First-principles data

rev-vdW-DF2 run on Cu(hfac)2 adsorbed on Al-terminated θ-CuAl2(001) precovered with 3.8 CH3 per nm², 1.83 nm² cell, hfac: hexafluoroacetylacetonate (remark: the surface itself rearranges; it may split as it lands; the search may have missed a lower arrangement of the layer) finished: shortest bond from adsorbate Cu to surface Cu = 2.41 Å, nearest surface Al distance from adsorbate Cu = 2.57 Å, nearest surface Al distance from adsorbate O = 1.79 Å, nearest surface Al distance from adsorbate C = 2.14 Å, nearest surface Al distance from adsorbate F = 2.41 Å, maximum Cu–O bond distance in the adsorbate = 2.13 Å